{"compound": "Zr2N", "space_group": "P-31m", "method": "rev-vdW-DF2", "remark": "doubtful: it includes the strain energy of another functional's geometry", "formation energy [eV/atom]": -1.34}